Simulation summary

YAG (Al<sub>5</sub>Y<sub>3</sub>O<sub>12</sub>) [Ia-3d, no. 230], Y-site Ca by DFT-HSE06 -> distance from the Ca atom to its nearest neighbour, O (charge +1) 2.32 Å, displacement of the Ca atom from the lattice site (charge +1) 0.23 Å
amorphous oxide with a metal composition of In:Ga:Zn = 1:4:1, In atom (neighbours O at 2.09, 2.10, 2.16, 2.17, 2.27 and 2.60 Å; nearest metal Zn at 3.08 Å), quenched, defect-free, sample ID 4 by LAK ΔSCF on r2SCAN geometries (remark: not checked against measurements; a learned potential made the glass) -> core-level In 3d binding-energy shift (relative to its element's mean in the defect-free film) -0.10 eV